First-principles data

We ran DFT-HSE06 on Cd_Al in AlInZr2 (space group P4/mmm) (1 out of 8) (remark: doubtful: it includes the strain energy of another functional's geometry) and found that its substitutional energy is 1.0 eV.
We ran vdW-DF-cx on Hg_Zn (site 2 of 2) in Zn3Cd2S5 (space group C2) (1 out of 9) (remark: doubtful: it includes the strain energy of another functional's geometry) and found that its substitutional energy is 1.1 eV.